Compound, Symmetry, Method, Result, measured
orthorhombic RbKNa, No. 74, r2SCAN+rVV10, net spin moment 0.00 Bohr magnetons per atom, -
molybdomenite (PbSeO3), -, r2SCAN+rVV10, ρ 7.14 g/cm^3; energy above the lowest-energy combination of other phases -63 meV per atom; cohesive energy E_c 4.03 eV atom⁻¹, "density 7 g/cm³ (monoclinic, 298 K)"
tetragonal Ba2ThZrO6, No. 127, r2SCAN meta-GGA, net spin moment 0.00 Bohr magnetons per atom, -
cubic Rb2Pb2O3, No. 199, DD-r2SCANH with spin-orbit coupling, calculated E_gap 2.54 eV, -